First-principles data

formula  space group  system  theory  remark  result  measured
PbOsPAs  P3m1  -  GGA-PBE  -  volume 25 Å³/atom  -
ordered MgSe0.75Te0.25  P3m1  -  GGA-PBEsol  -  calculated smallest direct gap 1.589 eV  -
defect chalcopyrite ZnIn2Se4  -  -2% biaxial strain in the (001) plane  PET-OMAD-S (machine-learned potential)  -  energy relative to the unstrained cell 3.348 meV/atom; mean in-plane stress, positive in tension -1.050 GPa  -
PtAl4  Ccce  -  revTPSS  -  density of states within about 0.4 eV of the Fermi level 0.386 states/eV per atom  -
tetragonal KNbO3  -  -  GGA-PBEsol  -  lowest optical phonon at the zone centre (negative if imaginary) -115.3 cm⁻¹; mean electronic relative permittivity 5.803  KNbO3 (Amm2): electronic permittivity 4.69
ordered GaAs0.75Sb0.25  R3m  -0.8% biaxial strain in the (0001) plane  PET-OMAD-S (machine-learned potential)  -  volume 24 Å³/atom  -
ordered Hf0.75Zr0.25O2  Amm2  +1.6% biaxial strain in the (001) plane, other dimensions held  GGA-PBE  doubtful  energy relative to the unstrained cell 9.607 meV/atom  -
LiRu3S6  P-3m1  -  RPBE  -  calculated band gap 0.0 eV  -
ordered Sc0.5In0.125Al0.375N  C2/m  -  GGA-PBE  -  volume 11 Å³/atom  -
CoNiSi2  Pmm2  -1.5% uniaxial strain along [001]  TPSS  -  net magnetic moment 0.1 μB/atom  -
ordered NaMg0.5Cd0.5  P6_3/mmc  -  r²SCAN  -  density of states within about 0.2 eV of the Fermi level 0.499 states/eV per atom  -
BiSbTe  P3m1  +4.5% uniaxial strain along [1-100]  GGA-PBEsol  -  uniaxial stress, positive in tension 1.956 GPa  -